Sr3Ca3As4Bi2 (P-62m, No. 189) by PET-OMAD-S+D3(BJ) (machine-learned potential) → lowest q = 0 optical phonon frequency ν_opt (minus sign if imaginary) 52.88 cm⁻¹
intermetallic CoInPd4 (Pm, No. 6) by MACE-MPA-0 (machine-learned potential) → lowest q = 0 optical phonon frequency ν_opt (minus sign if imaginary) 63.73 cm⁻¹